Calculated properties

Compound & Case & Method & Remark & Result \\
\hline
amorphous gallium-zinc oxide (2:1 Ga:Zn) & Zn atom (bonded to 4 O at 1.81 to 2.16 Å), pristine, quenched model 2 & HSE06 on r²SCAN geometries & such values missed their lab check; a learned potential made the glass & ⁶⁷Zn quadrupole coupling C_Q (eQV_zz/h) -44.7 MHz \\
amorphous indium-zinc oxide (1:3 In:Zn) & Zn atom (bonded to 4 O; to 5 O without the defect; 2.62 Å from the defect) at interstitial H (charge -1; as a hydroxyl; nearest metals Zn at 2.2 Å, In at 2.4 Å, Zn at 2.5 Å, In at 2.6 Å and Zn at 2.6 Å) & r2SCAN meta-GGA & such values missed their lab check; a learned potential made the glass; it may ionize in a larger cell; metals trap two of the electrons, and in HSE06 such forms are almost never as stable as charge +1; includes a lasting rearrangement of the glass & ⁶⁷Zn quadrupole coupling C_Q (eQV_zz/h) -10.6 MHz; EFG asymmetry parameter η 0.81 \\
amorphous oxide with a metal composition of In:Ga:Zn = 2:1:2 & Zn atom (bonded to 4 O; 3.95 Å from the defect) at interstitial H (charge -1; as H on metal; nearest metals In at 1.9 Å, In at 2.0 Å, Zn at 3.1 Å, Zn at 3.3 Å and Zn at 3.5 Å) & r2SCAN meta-GGA & such values missed their lab check; a learned potential made the glass; usually not the lowest form at this charge; includes a lasting rearrangement of the glass; the sign means little, as η is near 1 & ⁶⁷Zn quadrupole coupling C_Q (eQV_zz/h) 16.9 MHz; EFG asymmetry parameter η 0.96 \\
amorphous InGaZnO4 of low density (5.24 g/cm³) & Zn atom (bonded to 4 O; 2.66 Å from the defect) at interstitial H (charge -1; as H on metal; nearest metals Ga at 1.6 Å, Ga at 1.8 Å, Ga at 2.6 Å, Zn at 2.7 Å and Zn at 3.4 Å) & LAK on r²SCAN geometries & such values missed their lab check; a learned potential made the glass; usually not the lowest form at this charge & ⁶⁷Zn quadrupole coupling C_Q (eQV_zz/h) 20.8 MHz \\
amorphous In-Ga-Zn oxide (In:Ga:Zn = 5:1:6) & Zn atom (bonded to 5 O at 1.96 to 2.17 Å), defect-free, quenched sample 3 & r2SCAN meta-GGA & such values missed their lab check; a learned potential made the glass; the sign means little, as η is near 1 & ⁶⁷Zn quadrupole coupling C_Q (eQV_zz/h) -25.5 MHz; EFG asymmetry parameter η 0.94 \\
amorphous indium-zinc oxide (1:5 In:Zn) & Zn atom (bonded to 5 O; 3.90 Å from the defect) at an O vacancy (charge +2; the missing O was bonded to 2 In and 2 Zn; nearest metals In at 1.8 Å, Zn at 2.2 Å, Zn at 2.5 Å, In at 2.9 Å and Zn at 3.2 Å) & HSE06 on r²SCAN geometries & such values missed their lab check; a learned potential made the glass & ⁶⁷Zn quadrupole coupling C_Q (eQV_zz/h) -17.4 MHz \\
amorphous oxide with a metal composition of In:Ga:Zn = 1:1:4 & Zn atom (neighbours O at 1.84, 1.88 and 1.90 Å; nearest metal Zn at 2.79 Å; 2.88 Å from the defect) at interstitial H (charge +1; as a hydroxyl; nearest metals Zn at 2.3 Å, Ga at 2.5 Å, Zn at 2.5 Å, In at 2.6 Å and Zn at 2.9 Å) & LAK on r²SCAN geometries & such values missed their lab check; a learned potential made the glass; includes a lasting rearrangement of the glass & ⁶⁷Zn quadrupole coupling C_Q (eQV_zz/h) 57.8 MHz; EFG asymmetry parameter η 0.30 \\
amorphous indium-zinc oxide (1:2 In:Zn) & Zn atom (bonded to 5 O; 3.51 Å from the defect) at interstitial H (charge +1; as a hydroxyl; nearest metals Zn at 2.5 Å, In at 2.5 Å, In at 2.7 Å, In at 2.7 Å and In at 2.8 Å) & r2SCAN meta-GGA & such values missed their lab check; a learned potential made the glass & ⁶⁷Zn quadrupole coupling C_Q (eQV_zz/h) 7.6 MHz; EFG asymmetry parameter η 0.53 \\